Calculated properties

| Formula | System | Method | Remark | Zr 3d5/2 chemical shift referenced to the substrate's own Zr 3d5/2 line [eV] | Zr 3d5/2 core-level shift excluding final-state screening, relative to the same line of the substrate [eV] | Final-state relaxation term in BE(Zr 3d5/2) − BE(substrate Zr 3d5/2) [eV] |
|---|---|---|---|---|---|---|
| hydroxylated monoclinic ZrO2(-111), with 4.5 bridging OH per nm² | surface Zr atom (bonded to 6 O and H; 1.6 Å below the adsorbate-free surface's top heavy atom; one of 2 alike) beside intact adsorbed SiH4, coverage 0.75 per nm² | r²SCAN ΔSCF on r²SCAN+rVV10 geometries | its lab check passed, but had no case like this; a bond of the surface opens; less sure for a transition metal in a compound | -0.05 | -0.10 | 0.05 |